Computed values

crystal; space group; system; method; remark; result
Ga2SeS; #10; two-dimensional crystal, 1 layer; HISS; -; "theoretical smallest direct gap 3.526 eV; hole mass (harmonic mean over directions) 3.285 m_e"
Nb8Ir(1 0 0) surface; #139; 9.7 Å film; HSE06; -; theoretical band gap 0.00 eV
CuSbS; #62; Nb dopant on a Sb site, 1 in 8; rMS-RPBEl; doubtful: it includes the strain energy of another functional's geometry; substitution energy 1.23 eV
Nb3VTe8; #166; two-dimensional crystal, 3 layers; r2SCAN+D3(BJ); not the ground state; cleavage energy 0.42 J/m2